Calculated properties

[r2SCAN meta-GGA] Ga6Y2Ba in P6/mmm: average Bader volume of Ba = 25.1 Å3, average Bader volume of Y = 18.6 Å3, average Bader volume of Ga = 24.6 Å3
[r2SCAN meta-GGA] Fe3Al in I4/mmm: ε1 at 633 nm = -4.0, optical dielectric constant (imaginary part, 633 nm) = 18